Q: What does r2SCAN+rVV10 give for the reaction O-H* + HfCpCl3 → O-HfCl3* + CpH (HfCpCl3 = trichloro(cyclopentadienyl)hafnium) at a full inhibitor layer of acetic acid (bound by AcOH + OH* → C2H3O2* + H2O; 3.4 per nm²) on amorphous SiO2 film surface with an areal OH density of 4.1/nm² (surface cell area 1.45 nm²) (remark: one patch of a glass that a learned potential made; the slab has a lower form)?
A: The reacting H-C distance at the transition state is 1.54 Å, the reacting Hf-O distance at the transition state is 2.39 Å, the reacting O-H distance at the transition state is 1.19 Å, the shortest of 5 reacting Hf–C distances in the TS geometry is 2.45 Å and the longest reacting Hf–C bond distance in the transition-state structure, of 5 is 3.92 Å.

Task: estimate the r2SCAN+rVV10 result for the reaction N-H* + Ru(EtCp)2 → N-Ru(EtCp)* + EtCpH (Ru(EtCp)2 = bis(ethylcyclopentadienyl)ruthenium) at a full inhibitor layer of 1,2,4-triazole (bound by triazole + NH2* → C2H2N3* + NH3; 3.4 per nm²) on amorphous Si3N4 with 4.3×10¹⁴ cm⁻² NH2 and 4.3×10¹⁴ cm⁻² NH (surface cell area 1.16 nm²) (remark: one patch of a glass that a learned potential made; the slab has a lower form).
Answer: reacting H-C distance at the transition state 1.44 Å, reacting Ru-N distance at the transition state 2.43 Å, reacting N-H distance at the transition state 1.34 Å, shortest of 5 reacting Ru–C distances in the TS geometry 2.41 Å and longest reacting Ru–C bond distance in the transition-state structure, of 5 3.61 Å

Task: estimate the r2SCAN+rVV10 result for the reaction O-H* + Ru(tmm)(CO)3 → O-Ru(CO)3(tmm·H)* (Ru(tmm)(CO)3 = tricarbonyl(trimethylenemethane)ruthenium) at a full inhibitor layer of aniline (bound by aniline + OH* → C6H6N* + H2O; 2.7 per nm²), less one molecule per cell, on amorphous TiO2 film surface with an areal OH density of 4.1/nm² (surface cell area 1.46 nm²) (remark: an unconfirmed saddle; one patch of a glass that a learned potential made).
Answer: reacting H-C distance at the transition state 1.31 Å, reacting Ru-O distance at the transition state 3.27 Å, reacting O-H distance at the transition state 1.48 Å and reacting Ru-C distance at the transition state 2.36 Å